- beta-Mg₂P₂O₇: HSE06 average nearest-neighbor distance at the 6-coordinate Mg site 2.120 angstrom
- Ba₂MgCaSe₄ (P2/m): r²SCAN average nearest-neighbor distance at the 6-coordinate Mg site 2.917 angstrom
- MgBi2F8 (C2/m): HSE06 average nearest-neighbor distance at the 6-coordinate Mg site 1.997 angstrom
- MgTa₂O₆ (C2/m): r²SCAN average nearest-neighbor distance at the 6-coordinate Mg site 2.220 angstrom
- Mg₅HgO₆ (C2/m): r²SCAN average nearest-neighbor distance at the 6-coordinate Mg site 2.148 angstrom
- Mg2Nb2O7 (C2/m): r²SCAN average nearest-neighbor distance at the 6-coordinate Mg site 2.151 angstrom